LiIn2S3Br in Ima2 was studied in HSE06, where its calculated least direct gap equals 3.02 eV and its calculated band gap with spin-orbit coupling equals 2.95 eV.
In experiments on Sr2SiO4 (Pnma), the density is 4.5 g/cm³ (orthorhombic, 298 K). Within HSE06, orthorhombic strontium orthosilicate is found to have a calculated least direct gap of 6.21 eV, a density of 4.54 g/cm³ and an energy above competing phases of 9 meV/atom.
Experiment gives BaRh2Ge4S6 (orthorhombic) a density of 5.36 g/cm³ (calculated from X-ray cell). BaRh2Ge4S6 in Pbca was studied in HSEsol, where its calculated least direct gap equals 2.15 eV, its calculated band gap with spin-orbit coupling equals 2.15 eV, its density equals 5.49 g/cm³ and its energy above competing phases equals 9 meV/atom.
CsCd(NO3)Cl2 in P6_3/mmc was studied in HSE06, where its calculated least direct gap equals 5.30 eV.
Within HSE06, Ruddlesden-Popper Rb2SrNb2O7 is found to have a calculated least direct gap of 3.48 eV.
Within HSE06, KNaZnP2O7 in P21/c is found to have a calculated least direct gap of 6.38 eV.
Within HSE06, LiPbI3 (lithium lead iodide) in R-3 is found to have a calculated least direct gap of 3.61 eV.
Sr3Pb2Bi2Te2S6 in P-3m1 was studied in r2SCAN+rVV10, where its calculated least direct gap equals 1.05 eV.